DFT results

When orthorhombic Ga2Al3As3Sb2 [Imm2, orthorhombic] (-1.5% biaxial strain in the (001) plane) is calculated with MACE-MPA-0+D3(BJ) (machine-learned potential), the strain energy per atom is 2.539 meV per atom and the average in-plane stress (tensile positive) is -1.113 GPa. When rhombohedral boron monoselenide [R-3m, rhombohedral] (+1.6% biaxial strain in the (0001) plane, other dimensions held) is calculated with r2SCAN+D4, the strain energy per atom is 7.122 meV per atom and the average in-plane stress (tensile positive) is 4.307 GPa. We ran r²SCAN on monoclinic CuCdAlS3 [Cm, monoclinic] (-2% biaxial strain in the (001) plane) and found that its strain energy per atom is 5.137 meV per atom and its average in-plane stress (tensile positive) is -2.028 GPa. We ran PBEsol on beta-mercury sulfide [F-43m, cubic] (+1% uniaxial strain along [001], other dimensions held) and found that its strain energy per atom is 0.347 meV per atom and its uniaxial stress (tension positive) is 0.693 GPa. When Ba2ZnWO6 [Fm-3m] (+1.2% biaxial strain in the (110) plane) is calculated with PBEsol, the strain energy per atom is 2.984 meV per atom and the average in-plane stress (tensile positive) is 2.969 GPa. We ran GFN1-xTB (tight binding) on zinc-blende aluminum arsenide (-1.5% biaxial strain in the (001) plane) and found that its strain energy per atom is 2.475 meV per atom and its average in-plane stress (tensile positive) is -1.261 GPa. We ran r²SCAN on AgAlTe2 [Pmn21] (-0.8% biaxial strain in the (100) plane) and found that its strain energy per atom is 0.874 meV per atom and its average in-plane stress (tensile positive) is -0.567 GPa. We ran PET-OMat-S (machine-learned potential) on zinc-blende beryllium oxide (-1.5% biaxial strain in the (001) plane) and found that its strain energy per atom is 3.560 meV per atom and its average in-plane stress (tensile positive) is -5.477 GPa. When 1T-VSe2 [P-3m1] (-1% uniaxial strain along [0001]) is calculated with LDA (remark: doubtful), the strain energy per atom is 0.390 meV per atom and the uniaxial stress (tension positive) is -0.438 GPa. We ran MACE-MPA-0 (machine-learned potential) on TiAl2 [Cmmm] (+2.25% shear strain between [100] and [001]) and found that its strain energy per atom is 2.830 meV per atom and its shear stress σs is 2.559 GPa. When tetragonal KAgC2 [P4/mmm, tetragonal] (-1.5% biaxial strain in the (110) plane) is calculated with rMS-RPBEl, the strain energy per atom is 5.763 meV per atom and the average in-plane stress (tensile positive) is -2.339 GPa. When hexagonal KInO2 [P6_3/mmc, hexagonal] (-1% biaxial strain in the (11-20) plane) is calculated with MACE-MPA-0 (machine-learned potential), the strain energy per atom is 1.503 meV per atom and the average in-plane stress (tensile positive) is -1.607 GPa.